Calculated properties

| crystal | space group | case | functional | formation energy [eV] |
|---|---|---|---|---|
| ThOS | P4/nmm | neutral Cu in an interstitial position ($\mathrm{Cu_{i}}$), 24-atom cell, from the pure elements | r²SCAN | 2.23 |
| rock-salt SrS | Fm-3m | neutral Li in an interstitial position ($\mathrm{Li_{i}}$), 32-atom cell, S-rich | PET-OMat-S (machine-learned potential) | 0.65 |
| FeCoB$_2$ | Pmn2$_1$ | neutral B monovacancy ($\mathrm{V_{B}}$) (site 2 of 2), 32-atom cell, from the pure elements | PBE | 1.38 |
| TaAs2 | C2/m | neutral Ta vacancy, 36-atom cell, As-rich | r²SCAN | 2.67 |